Simulation summary

With B3LYP-D4/C-PCM with no outer waters, we obtain for [Fe(C6H4O2)3]³⁻(aq) (octahedral, sextet, ligand bound by 6 phenolic O; ligand, in any protonation state: catecholate) a zero-point vibrational energy of 677.4 kJ/mol and an iron coordination number (CN) of 6.
Calculations on a Zn atom (bonded to 4 O at 1.91 to 2.04 Å) in amorphous indium gallium zinc oxide with an atomic ratio of In:Ga:Zn = 2:1:3 (no defects, quench #5) with r2SCAN with semicore states (remark: such values missed their lab check; a learned potential made the glass) yield a QCC C_Q for Zn-67 of -20.1 MHz.
With r²SCAN, we obtain for an O atom (of a hydroxyl; neighbours Ga at 1.91 Å (which has 5 O), Ga at 1.98 Å (6 O); H at 0.968 Å; 0.97 Å from the defect) at interstitial H (charge -1; as a hydroxyl; nearest metals Ga at 2.4 Å, Ga at 2.6 Å, Ga at 2.8 Å, Ga at 2.8 Å and Ga at 2.9 Å) in non-crystalline Ga2O3 (remark: such values missed their lab check; a learned potential made the glass; metals trap two of the electrons) an oxygen-17 quadrupolar coupling C_Q of -7.14 MHz and an asymmetry η_Q of the quadrupole coupling tensor of 0.56.
With r²SCAN, we obtain for rhenium replacing silicon at the Shockley partial of 90° character in silicon in Fd-3m (Burgers vector 1/6⟨112⟩, line along ⟨110⟩, glide plane (111), core structure: glide set, with the double-period reconstruction, one defect per 15.4 Å of line) (remark: this method missed its lab check) an E_b to the dislocation (E_b > 0 attractive), E_F − E_VBM = 0.07 eV of 0.85 eV and an E_b to the dislocation (E_b > 0 attractive), E_F − E_VBM = 0.59 eV of 0.84 eV.
Calculations on the Ga_Al centre near the interface of Al2O3-capped Al0.25Ga0.75N(0001) (interface 1 between Al0.25Ga0.75N (Ga face, (0001)) and amorphous Al2O3, 4.8 Å into the Al2O3, 4 O nearest neighbours) with HISS (remark: one site in one model; a metastable level in HSE06; the same calculation in HSE06 missed its lab check) yield a Fermi level position above the Al0.25Ga0.75N VBM where the stable charge state changes between -1 and -2 of 3.91 eV.
With harmonic transition-state theory on rev-vdW-DF2, we obtain for the reaction CH3OH* → CH3O* + H* on Rh(211) precovered with 1.7 (Cp) per nm² (1.78 nm² cell) (remark: this method missed its lab check on clean surfaces' barriers; the search may have missed a lower arrangement of the layer; any barrier to entering the layer is left out) a log10 of the reactive sticking probability at 300 °C, assuming no blocking by the layer of -0.9.
Calculations on a rhenium atom occupying an aluminum lattice site in w-aluminum nitride (spin state with total moment 0 μB for defect charge +4 and 1 μB for defect charge +3) with HISS (remark: an unsure charge correction; this method missed its lab check) yield a (4+/3+) level relative to the valence band maximum of 0.33 eV and a (4+/3+) level's depth below the conduction band minimum of 6.29 eV.
Calculations on the aqueous cleavage of the Si-Si bond of Si(OH)3-SiH2CH3 (a cluster model of carbon-doped silicon) by water (associative reaction in pure water with 3 more waters included explicitly) with DLPNO-CCSD(T)/CBS//B3LYP-D4 plus ωB97M-V/SMD solvation (remark: this method missed its lab check) yield a maximum Gibbs energy rise from the reactants or any minimum to a later transition state at 25 °C of 135.6 kJ/mol and a log10(k_Eyring/s⁻¹) per bond at 25 °C in pure water of -11.0.
With LAK on r2SCAN geometries, we obtain for an O atom (bonded to 3 Ga; 2.36 Å from the defect) at an O vacancy (charge 0; the missing O was bonded to 3 Ga; nearest metals Ga at 1.5 Å, Ga at 1.5 Å, Ga at 2.4 Å, Ga at 3.0 Å and Ga at 3.0 Å) in amorphous In-Ga oxide (In:Ga = 1:2) (remark: such values missed their lab check; a learned potential made the glass) an oxygen-17 quadrupolar coupling C_Q of 6.00 MHz.
Calculations on polar orthorhombic (Pca21) Hf0.5Zr0.5O2 with La on 6.25% of the cation sites and H on 3.12% of the anion sites (stress-free, one quasi-random Hf15Zr15La2O62H2 cell, uniform polarization reversal with the polar and spacer layers swapping roles) with r2SCAN+rVV10 (remark: this method missed its lab check; another path to the same state is lower; real films switch at far lower fields) yield an ideal coercive field from the steepest point of the switching energy profile, forward of 15.5 MV/cm and an E_c (intrinsic, max. path slope, backward) of 9.9 MV/cm.
With rev-vdW-DF2, we obtain for the WSSe/WSSe bilayer (AbA BcB, bottom layer Se-W-S, top layer S-W-Se, both read upward) (ε_xx = ε_yy = -2%, atomic planes listed from the bottom, A/B/C for anions and a/b/c for cations) (remark: not checked against measurements) an E_v vs. top-surface vacuum level of -4.902 eV and a vacuum-aligned CBM (top-side vacuum reference) of -3.721 eV.
Calculations on an O atom (bonded to 2 In and 1 Ga at 1.89 to 2.24 Å) in amorphous indium gallium zinc oxide with an atomic ratio of In:Ga:Zn = 4:1:1 (no defects, quench #5) with r2SCAN with semicore states (remark: such values missed their lab check; a learned potential made the glass) yield an oxygen-17 quadrupolar coupling C_Q of 4.85 MHz.
With PBE0-D3(BJ)//ωB97X-D3(BJ), we obtain for the gas-phase silylation Ir(hfac)(CO)2 + SiH4 → Ir(SiH3)(CO)2 + Hhfac (Hhfac: hexafluoroacetylacetone (enol), hfac: hexafluoroacetylacetonate) (remark: not checked against measurements) a molar reaction enthalpy Δ_rH at T = 298 K of 123.6 kJ/mol.
With LAK on r2SCAN geometries, we obtain for an H atom (neighbours Zn at 1.71 Å (which has 3 O), In at 2.04 Å (4 O), In at 2.13 Å (5 O); nearest O at 2.66 and 2.67 Å) at an O vacancy holding one H (charge -1; as H on metal; the missing O was bonded to 3 In and 2 Zn; nearest metals In at 1.8 Å, Zn at 2.1 Å, In at 2.3 Å, In at 2.8 Å and Zn at 2.9 Å) in amorphous In-Zn oxide (In:Zn = 1:2) (remark: such values missed their lab check, which had only other elements; a learned potential made the glass; it may ionize in a larger cell; metals trap two of the electrons, and in HSE06 such forms are almost never as stable as charge +1; the sign means little, as η is near 1) an electric quadrupole coupling constant C_Q of the ²H nucleus of 0.043 MHz and an asymmetry η_Q of the quadrupole coupling tensor of 0.93.
Calculations on one added water molecule (whole or as two hydroxyls) in amorphous Ga-Zn oxide (Ga:Zn = 1:1) (charge 0, as two hydroxyls, with O bonded to Ga at 1.92 Å, Zn at 2.12 Å, and O bonded to Zn at 2.07 Å, Zn at 2.13 Å, Zn at 2.20 Å) with r²SCAN (remark: a learned potential made the glass) yield a highest harmonic frequency from a partial Hessian of the defect atoms only of 3555 cm^-1 and an average net Bader charge on that O of -1.29 e.
Calculations on gaseous Mn(NH2)(CO)3 (name: amidotricarbonylmanganese) with B2GP-PLYP-D3(BJ)//ωB97X-D3(BJ) (remark: not checked against measurements; a ground state's spin is unsure) yield an adiabatic ionisation energy of 7.87 eV.
Calculations on CHCHC on O/Ru(0001) at an O precoverage of 9.8 atoms/nm² (in-plane cell area 1.02 nm²) with optB88-vdW//rev-vdW-DF2 (remark: the same calculation in rev-vdW-DF2 missed its lab check on clean surfaces) yield a formation energy relative to CH4(g) and H2(g) of 3.97 eV and an adsorption energy relative to that on the clean surface (positive = destabilized) of 1.28 eV.
Calculations on an O atom (bonded to 3 Ga; 3.68 Å from the defect) at interstitial H (charge -1; as a hydroxyl; nearest metals Ga at 2.5 Å, Ga at 2.8 Å, Ga at 2.8 Å, Ga at 2.8 Å and Zn at 3.2 Å) in Ga-Zn-O in the amorphous phase (Ga:Zn at. ratio 5:1) with r²SCAN (remark: such values missed their lab check; a learned potential made the glass; metals trap two of the electrons) yield an oxygen-17 quadrupolar coupling C_Q of -4.85 MHz and an asymmetry η_Q of the quadrupole coupling tensor of 0.87.
Calculations on the aqueous cleavage of the Si-F bond of Si(SiH3)3-F (a cluster model of silicon after a halogen's etch) by water (no further explicit waters, etchant at 1 mol/L, direct path with no adduct) with ωB97M-V/SMD//B3LYP-D4 (remark: this method missed its lab check) yield a gas-phase ΔE_el part of the activation Gibbs energy at 25 °C of 118.2 kJ/mol, an implicit solvation contribution to the free energy barrier at 25 °C of -26.5 kJ/mol, a zero-point component ΔE_ZPE of the Gibbs activation energy at 25 °C of 8.5 kJ/mol, a thermal enthalpy contribution to the Gibbs free energy of activation at 25 °C of -3.7 kJ/mol and a −TΔ‡S (25 °C) of 30.3 kJ/mol.
Calculations on interstitial H near the interface of SiO2 on Si(001) under 1.5% biaxial tension (5.5 Å into the amorphous SiO2 from interface 1, bonded to 1 O at charge +1, bonded to 1 Si at charge -1) with r²SCAN (remark: one site in one model; one charge is only metastable; its depth differs with its charge; the same calculation in HSE06 missed its lab check) yield an ε(0/-1) − E_VBM, Si of -0.16 eV.
With RPBE on r2SCAN geometries, we obtain for rhodium diffusing by the vacancy mechanism in tantalum diboride in P6/mmm (substituting for Ta, as a complex with a vacant Ta site) (remark: the same calculation in r2SCAN missed its lab check) an extrinsic diffusion activation energy (fixed vacancy concentration) of 4.51 eV.
With PBEsol on rescaled r2SCAN geometries, we obtain for a free-standing wire, 0.79 nm across and running along [110], of zirconium trialuminide in I4/mmm (D0_23, 16-atom axial repeat (Al12Zr4)) (remark: run without spin, though it may be magnetic) a DOS at E_F of 0.659 states/(eV atom).
With r²SCAN, we obtain for a lithium atom occupying a gallium lattice site complexed with a boron atom occupying a gallium lattice site in alpha-gallium(III) nitride (charge state -2, C1 symmetry) (remark: further local modes may be missing) a length of the shortest B–N bond at the defect center of 1.553 Å and a total spin magnetic moment of 0 Bohr magnetons.
Calculations on the ligand transfer F* + Al(CH3)3 → CH3* + AlF(CH3)2, which hands CH3 to a top In atom (originally bonded to 3 O and 3 F; already with 2 CH3 in place of as many F; already 2.7 Å from its original site) on fluorinated bixbyite In2O3(111) with 3.4 F/nm² (surface area of 1.78 nm² per cell) with r2SCAN+rVV10 yield a ZPE correction to the transition-state energy (vs. separated reactants) of 0.00 eV.